DFT results

Formula	Space group	Theory	Resistivity–mean free path product along the worst axis [×10⁻¹⁶ Ω m²]
Pd12InBi3	P4/mmm, tetragonal	DFT-r2SCAN	35.5
La3IrS2	I4/mmm, tetragonal	r²SCAN+rVV10	30.4